First-principles data

crystal  symmetry  method  ΔE$_{f}$ [eV per atom]  measured
tetragonal Ba$_{3}$ZnP$_{2}$Se  P4/mmm, no. 123  MACE-MPA-0 (machine-learned potential)  -1.2  -
trigonal InAuNiSn  P3m1, no. 156  DFT (PBE)  -0.2  -
cubic BiAs  F-43m, no. 216  DFT (PBE)  0.2  -
monoclinic Pb$_{3}$Zr$_{2}$TiO$_{9}$  Pm, no. 6  MACE-MPA-0 (machine-learned potential)  -2.5  -
monoclinic AuNi$_{3}$Sn$_{4}$  C2/m, no. 12  DFT (PBE)  -0.2  -
2H-SiC  P6$_{3}$mc, no. 186  MACE-MPA-0+D3(BJ) (machine-learned potential)  -0.3  SiC (cubic, F-43m): formation enthalpy -66.9 kJ/mol, or -0.347 eV/atom (298 K)
hexagonal Ti$_{2}$TaC$_{2}$Si  P6$_{3}$mc, no. 186  PET-MAD-S 1.6 (machine-learned potential)  -0.9  -
TaZr2W4Al  P4/mmm  MACE-MPA-0 (machine-learned potential)  0.2  -